compound	symmetry	method	result
thorium diphosphate (ThP2O7)	P-1, triclinic	HSE06	computed least direct gap 7.42 eV; computed band gap with spin-orbit coupling 7.35 eV
CdZnMn2Te4	I-42m, tetragonal	HSE06	computed least direct gap 2.54 eV; computed band gap with spin-orbit coupling 2.36 eV
InCrO3	R-3, rhombohedral	HSE06	computed least direct gap 3.89 eV
Sn3Ge19Si4	P1, triclinic	HSE06	computed least direct gap 1.21 eV; computed band gap with spin-orbit coupling 1.12 eV